First-principles data

Compound & Symmetry & Theory & Result \\
\hline
Nb3SCl7 & P3m1 & r²SCAN+rVV10 & mean net atomic charge of Nb from Bader analysis 1.68 e; mean net atomic charge of S from Bader analysis -0.83 e; mean net atomic charge of Cl from Bader analysis -0.60 e \\
Na$_2$Zn$_3$(SeO$_3$)$_4$ & C2/c & HSE06 & calculated smallest direct band-gap energy E$_g$,dir 5.25 eV; calculated band gap with SOC 5.12 eV \\
C$_6$H$_{10}$O$_3$N$_2$·H$_2$O & P1 & r²SCAN+rVV10 & calculated smallest direct band-gap energy E$_g$,dir 4.98 eV \\
C$_{32}$H$_{20}$B$_2$F$_{20}$P$_2$ & P-1 & r²SCAN+rVV10 & per-atom electron population of the occupied P(3p) states 2.7; centroid of the occupied P 3p PDOS (E$_{VBM}$ = 0) -3.08 eV; per-atom electron population of the occupied F(2p) states 5.2; centroid of the occupied F 2p PDOS (E$_{VBM}$ = 0) -6.10 eV \\
Tl$_2$Ba$_2$AgO$_6$ & C2/m & r2SCAN & ΔE$_f$ -1.45 eV atom⁻¹ \\
MgIrB & P-6m2 & r2SCAN & reflectivity (450 nm) 53 %; reflectivity (550 nm) 40 %; reflectivity (633 nm) 65 %; reflectivity (650 nm) 72 % \\
LaRhH4 & Immm & r2SCAN & n-type DOS effective mass 0.41 mₑ; effective density of states for electrons at T = 300 K 6.6e+18 cm^-3; energy offset of the second conduction band from the first 2.20 eV; m$_h$* 0.55 mₑ; effective hole mass for density of states calculations 2.1 mₑ; effective density of states at the valence band edge at 300 K 7.9e+19 cm^-3 \\
Ag3As & Pm-3m & r2SCAN & Re(ε) at 633 nm -4.5; ε″(633 nm) 15 \\
GdUH$_2$I$_4$ & P-6m2 & r²SCAN+rVV10 shifted to the HSE06 gap & n$_o$(589 nm) 2.92; refractive index along the c axis at 589 nm 2.34 \\
Ba$_3$Fe$_3$Se$_7$ & P6$_3$mc & r²SCAN+rVV10 & mean net atomic charge of Ba from Bader analysis 1.47 e; mean net atomic charge of Fe from Bader analysis 0.92 e; mean net atomic charge of Se from Bader analysis -1.02 e \\
ScPtAlSi & C2/m & r2SCAN & density of states at the Fermi level with spin-orbit coupling 0.27 per eV per atom; SOC-corrected cohesive energy 5.34 eV atom⁻¹ \\
Cu$_2$ZnO$_4$ & I4$_1$/a & r²SCAN with spin–orbit coupling & SOC-induced valence-band spin splitting 0.00 meV; VB spin-splitting coefficient α 0.00 eV Å; spin splitting of the conduction band 0.00 meV; spin-splitting parameter α of the conduction band 0.00 eV Å \\